We ran DFT (PBE) on bismuth oxide (P-3m1, trigonal) (external pressure of 3 GPa) and found that its relative volume change is -2.497 %. When Ge2SbAlTe5 (P3m1) (at 3 GPa) is calculated with rVV10, the relative volume change is -6.142 %. We ran r2SCAN meta-GGA on Hf2ZrTiO8 (R3m, rhombohedral) (external pressure of 6 GPa) and found that its relative volume change is -2.136 %. We ran DFT (PBE) on In4GaN3As2 (R3m, rhombohedral) (external pressure of 10 GPa) (remark: doubtful: the cell's symmetry or starting geometry may have kept it from a lower structure) and found that its relative volume change is -10.02 %. We ran DFT (PBE) on CdInAlO4 (R3m) (at 6 GPa) and found that its relative volume change is -3.709 %. When W2Mo2S7Se (P3m1) (at 1.5 GPa) is calculated with r2SCAN+D3(BJ), the relative volume change is -2.800 %. We ran DFT (PBEsol) on NaInB2C2 (P-3m1, trigonal) (external pressure of 6 GPa) and found that its relative volume change is -4.750 %. We ran DFT (PBE) on AgPd6AuSn4 (P-3m1, trigonal) (external pressure of 6 GPa) and found that its relative volume change is -4.334 %. We ran DFT-LDA on sodium bismuth titanate (P4mm, tetragonal) (external pressure of 4 GPa) and found that its relative volume change is -3.119 %. We ran PBE+D3(BJ) on PbSiP2 (R3m) (at 2 GPa) (remark: doubtful: the k-mesh, or the interpolation on it, may be too coarse) and found that its relative volume change is -5.283 %. When PbCdSSe (P-6m2, hexagonal) (external pressure of 1.5 GPa) is calculated with PBE+D3(BJ), the relative volume change is -5.785 %. When ScAg4 (I4/m, tetragonal) (external pressure of 4 GPa) is calculated with DFT (PBEsol), the relative volume change is -3.229 %.